When C_N (4-fold site) in MgCaLiSiN₃ (C2/m, #12) (substituted fraction x = 1/12) is calculated with TM, the total magnetic moment per cell is 1 Bohr magnetons and the maximum site-projected spin moment is 0.281 Bohr magnetons.
We ran PBEsol on ScSbTe₃ (Pnma, #62) (remark: without LO-TO splitting) and found that its ω_max(Γ) is 249 1/cm.
When the (010) surface of Cd₃STe₂ (Imm2, #44) (t_film = 13.3 Å) is calculated with HSE06, the theoretical bandgap is 1.86 eV.
We ran PBEsol on Zr₅Sc₄ (I4/mmm, #139) and found that its theoretical bandgap is 0.00 eV.